Computed values

Calculations on PbCaFeBiO6 (space group F-43m) with AM05+U yield a theoretical band gap of 0.0 eV.
Calculations on W2Mo2Se7Te (space group Pm) (biaxially strained by +1.5% in the (100) plane) with HSE06@PBE yield a theoretical band gap of 1.2 eV.
Calculations on zirconium molybdenum oxide (ZrMoO5) (space group I4mm) with HSE06@PBE yield a theoretical band gap of 2.7 eV.
Calculations on Ga3AsSb2 (space group Imm2) with PBE0 yield a theoretical band gap of 1.3 eV.